Simulation summary

formula & space group & theory & real relative permittivity (n² − k²) at 633 nm & ε$_2$ at 633 nm \\
\hline
La$_2$MgAu$_4$Al$_3$ & P-4m2 & r2SCAN meta-GGA & -5.3 & 14 \\
Mg4Cu5Zn & P4/mmm & r2SCAN meta-GGA & -17 & 20 \\
Sc$_2$Pd$_2$Ag & P4/mbm & r2SCAN meta-GGA & -4.1 & 12 \\
Sc2NiOs3 & R-3m & r2SCAN meta-GGA & -2.8 & 37 \\
Mg$_2$RuB$_6$ & Pbam & r2SCAN meta-GGA & 7.5 & 11 \\
YNi6P4 & P-6m2 & r2SCAN meta-GGA & 1.3 & 14 \\
ScPd$_4$Sb & C2/m & r2SCAN meta-GGA & 2.5 & 16 \\
ZrCrSi & I4/mmm & r2SCAN meta-GGA & 0.65 & 22 \\